DFT results

Q: What does PBEsol give for a neutral V_As center (site 2 of 2) in AsIn3PSb (No. 6) (supercell size: 24 atoms)?
A: The calculated gap between filled and empty levels is 0.000 eV.